rev-vdW-DF2 run on AlCl₂* on Cu(111) (remark: this method missed its lab check) finished: formation energy (against Al(s), HCl(g) and H2(g)) = -3.05 eV
ωB97M-V//ωB97X-D3(BJ) run on dissociative electron ionisation of an isolated TaCl₄ molecule giving neutral TaCl₃, Cl⁺ and 2 outgoing electrons (remark: not checked against measurements; a ground state's spin is unsure; spin-contaminated) finished: thermochemical threshold energy at 0 K = 17.26 eV
optB88-vdW//r2SCAN+rVV10 run on amorphous Al2O3 with 7.2 OH per nm², reaction O-H* + Mo(PhEt)2 → O-Mo(PhEt)(PhEt·H)* (Mo(PhEt)2 = bis(ethylbenzene)molybdenum) at a full inhibitor layer of aniline (bound by aniline + OH* → C6H6N* + H2O; 4.5 per nm²), 1.11 nm² cell (remark: not checked against measurements; a structure isn't fully relaxed; a surface atom is drawn up, over an unknown barrier; from a constrained structure, not a true saddle; one patch of a glass that a learned potential made; the slab has a lower form) finished: transition-state energy (relative to the separated reactants) = 8.53 eV, shift of the transition-state energy by the inhibitor (inhibited less uninhibited surface, each at its best site) = 8.50 eV
RPBE//r2SCAN+rVV10 run on (10-14) facet of MgCl₂, reaction Mg* + pyridine(g) → Mg(py)* (py = pyridine) at a top Mg atom (originally bonded to 5 Cl), surface unit cell of 1.56 nm² (remark: not checked against measurements) finished: reaction energy of the ligand's uptake = -0.65 eV
GGA-PBEsol run on wurtzite AlN with Mg on 6.25% of the cation sites and Mo on 2.08% of the cation sites, stress-free, one quasi-random Al44Mg3MoN48 cell, single domain (remark: the same calculation in r2SCAN+rVV10 missed its lab check) finished: piezoelectric constant d33 = 7.8 pm/V, piezoelectric constant d31 = -3.0 pm/V, piezoelectric constant d15 = -3.1 pm/V, piezoelectric constant d33,f of a clamped film (along c) = 5.68 pm/V
r2SCAN+rVV10 run on amorphous SiO₂ surface at a coverage of 4.1 Si-CH₃ groups per nm², Hf atom (in a molecule with no bond to the surface; bonded to O and 11 C) of intact adsorbed Hf(MeCp)2Me(OMe), θ = 0.69 nm⁻² (remark: one small patch, and a learned potential made the glass) finished: bond length Hf-O = 1.95 Å, shortest bond length Hf-C = 2.25 Å, longest bond length Hf-C = 2.56 Å, height above the adsorbate-free surface's top heavy atom = 2.6 Å
r²SCAN run on the Co adatom on Si-terminated fluorite CoSi2(311), ideal cut, lowest-energy termination (remark: this method missed its lab check on pure metals' adatoms; its lowest form is Si vacancy plus Si adatom plus Co adatom; this ideal face wouldn't be stable in equilibrium) finished: migration barrier (along [0-11]) = 1.25 eV, activation energy of diffusion, formation plus migration (along [0-11], stoichiometric crystal at 300 °C) = 1.74 eV, migration barrier counted from the lowest metastable state on its path (along [0-11]) = 1.07 eV, saddle-point energy relative to the unreconstructed defect (along [0-11]) = 1.20 eV
GGA-PBEsol run on tetragonal (P42/nmc) ZrO₂:Lu with Lu at a cation-site fraction of 12.5% and compensating V_O at an O-site fraction of 3.12%, zero stress, one Zr₂₈Lu₄O₆₂ special quasirandom structure (SQS) (remark: the same calculation in r2SCAN+rVV10 missed its lab check) finished: energy relative to the polar Pca21 phase = -30.9 meV per formula unit
HSE run on diamond cubic silicon (space group Fd-3m), Sb_Si-Siᵢ, charge 0, spin 1/2, about Cs symmetry, nucleus: Si with 4 Si at 2.29 to 2.44 Å, part of the defect, 3.05 Å from the atom with the most spin (remark: the isotropic part lacks core polarization) finished: principal ²⁹Si hyperfine value (smallest in size) = -0.01 MHz, principal ²⁹Si hyperfine value (middle in size) = 0.50 MHz, principal ²⁹Si hyperfine value (largest in size) = -23.7 MHz
harmonic transition-state theory on optB88-vdW//rev-vdW-DF2 run on the reaction Ta(CH3C(CH2)(CH3)N)(N(CH3)2)3* → Ta(N(CH3)2)3* + CH3C(CH2)(CH3)N* on Al-terminated Al3Ta(110) (remark: the same calculation in rev-vdW-DF2 missed its lab check on barriers) finished: log10 of the forward rate constant in s⁻¹ (200 °C) = -9.4, log10 of the forward rate constant in s⁻¹ (300 °C) = -5.4, log10 of the forward rate constant in s⁻¹ (400 °C) = -2.6, log10 of the backward rate constant in s⁻¹ (300 °C, per site at unit coverages) = -1.4
rev-vdW-DF2 run on conversion of an adsorbed C6 ring into an adsorbed C6 chain on the Si termination of NbSi₂(10-12), chain-C6: a chain of bare carbon atoms, ring-C6: a ring of bare carbon atoms (remark: the surface itself rearranges) finished: C-C distance in the transition state (breaking bond) = 2.03 Å, magnitude of the transition state's imaginary frequency (rigid slab) = 381 cm-1, net Bader charge on the adsorbate in the transition state = -4.03 e, zero-point correction to the forward barrier = -0.06 eV
HSE06 on r2SCAN+rVV10 geometries run on polar orthorhombic (space group No. 29) ZrO₂ with Sc on 6.25% of cation sites, compensating V_O on 1.56% and uncompensated V_O on 1.56% of O sites, unstressed, a single quasi-random Zr₃₀Sc₂O₆₂ supercell, uniform P reversal in which polar and spacer layers trade places (remark: not checked against measurements) finished: switching barrier = 34.1 meV per formula unit
ωB97M-V/SMD//B3LYP-D4 with no outer waters run on [Mg(C₂H₄O₇P₂)(H₂O)₄]²⁻ in aqueous solution, octahedral, singlet, ligand bound by 2 phosphoryl O, protonated at alcohol O; ligand, in any protonation state: 1-hydroxyethane-1,1-diphosphonate finished: intrinsic atomic orbital charge on Mg = 1.64 e, intrinsic atomic orbital charge on the 1-hydroxyethane-1,1-diphosphonate ligand = -3.59 e, mean intrinsic atomic orbital charge per water ligand = -0.01 e, intrinsic atomic orbital charge on the most positive H = 0.430 e
CCSD(T)//ωB97X-D3(BJ) run on gas-phase electron–IrO₂F₂ collision process yielding the IrOF₂⁺ fragment ion, a neutral O atom and 2 free electrons (remark: not checked against measurements; some of this molecule's thresholds have a large triples correction) finished: thermochemical threshold energy at 0 K = 13.55 eV
HSE06 on r2SCAN geometries run on InGaZnO₄ with an amorphous structure, O atom (bonded to 1 In and 2 Zn; 3.60 Å from the defect) at interstitial H (charge +1; as a hydroxyl; nearest metals Zn at 2.4 Å, In at 2.7 Å, In at 2.9 Å, Zn at 2.9 Å and In at 2.9 Å) (remark: such values missed their lab check; a learned potential made the glass; includes a lasting rearrangement of the glass) finished: quadrupole coupling C_Q of ¹⁷O = 5.48 MHz
scalar-relativistic r2SCAN run on two-atom system of uncharged S and Mo in free space, lowest state found, V(r)/(Z_1Z_2e²/4πε_0r) (remark: not checked against measurements) finished: screening function (1.8 Å apart) = -0.000336, screening function (2 Å apart) = -0.000743